## Mo$_4$Y$_2$O$_{15}$ in P2$_1$/c, no. 14, excess electron self-trapped as a small polaron
DFT-r2SCAN results
trapping energy E$_{trap}$: 0.68 eV
level position below the CBM: 1.60 eV
lattice deformation energy: 0.92 eV
hopping activation energy E$_a$: 0.30 eV

## Cu2CdGeSe2S2 in Fmm2, self-trapped electron
DFT-r2SCAN results
remark: no self-trapped carrier was found
trapping energy E$_{trap}$: 0.00 eV